{"formula": "PtIr3Si4", "sg": "#99", "xc": "GGA-PBE", "N(E) within ~0.2 eV of EF [states/eV per atom]": 0.547}
{"formula": "WTiSeTe3", "sg": "#156", "case": "at 1 GPa", "xc": "rev-vdW-DF2", "remark": "without LO-TO splitting", "highest phonon wavenumber at q = 0 (without LO–TO splitting) [cm-1]": 299}